{"formula": "NiAs-type aluminum phosphide", "sg": "P63/mmc", "case": "Nb substituting for Al, site fraction 1/24", "xc": "rev-vdW-DF2", "density of states within about 0.4 eV of the Fermi energy [states/eV per atom]": 0.223}